DFT results

Crystal; Space group; System; Method; Remark; Result
CoCaKF6; P1; -; PBE+U; -; volume 16 Å³ per atom
SnHfC2O8; I-4m2; at 1.5 GPa; vdW-DF-cx; -; computed band gap 2.7 eV
Al2GaInO6; R32; R32 order with 0% unlike pairs; HSE06@PBE; -; computed band gap 4.8 eV
Cu9CoBaSi4; C2/m; -; DFT-PBE; -; net moment 0.0 μB per atom
Sc2CN; R-3m; -; DFT (LDA); without LO-TO splitting; top optical phonon 627 cm⁻¹
Li2ZnCdP2; P-4m2; -; CHGNet 0.3.0 (machine-learned potential); without LO-TO splitting; top optical phonon 305 cm⁻¹
BiSbGa2Te6; -; sheet; DFT-PBE; -; "lattice constant a 4.321 Å; lattice constant b 6.978 Å; mean distance to the nearest neighbour 2.710 Å; height between the outermost atoms 8.805 Å; shortest distance from Bi to its first shell of neighbours 2.980 Å; longest distance from Bi to its first shell of neighbours 3.413 Å"
SnNb2Sr3O9; P4/mmm; -; SCAN; -; density of states within about 0.4 eV of the Fermi level 0.169 states/eV per atom
Sn2ZnNi; P-3m1; at 5 GPa; DFT-PBEsol; -; volume 18 Å³ per atom
Mo2SSe3; -; sheet, -0.8% biaxial strain in its plane; optB86b-vdW; -; hole mass (harmonic mean over directions) 0.646 m_e
Ba2VNbO6; P4/mmm; +1.5% uniaxial strain along [001], other dimensions held; DFT-PBEsol; doubtful; largest spin moment on one atom 1.426 μB
Bi2SbSe3; P-3m1; on the lattice of Bi2SbTe3; DFT (LDA); -; "mean distance to the nearest neighbour 3.143 Å; mean distance from the Se site to its 6 nearest neighbours 3.157 Å"
InTlCu2Se4; I-4; +2.4% uniaxial strain along [001], other dimensions held; PET-OMAD-S (machine-learned potential); -; "energy relative to the unstrained cell 3.134 meV/atom; uniaxial stress, positive in tension 1.669 GPa"
Mo3Ti3Si5; Cm; -; DFT-PBEsol; -; "shortest distance from Mo to its first shell of neighbours 2.346 Å; longest distance from Mo to its first shell of neighbours 2.602 Å"
alpha-Ta; -; +2.4% uniaxial strain along [110]; DFT-r2SCAN; -; "density of states within about 0.2 eV of the Fermi level 1.287 states/eV per atom; mean Fermi velocity 5.999 10⁵ m/s; energy relative to the unstrained cell 6.654 meV/atom; uniaxial stress, positive in tension 4.934 GPa"
Ga2AlN3; Immm; -3% uniaxial strain along [100]; DFT (LDA); -; volume 9 Å³ per atom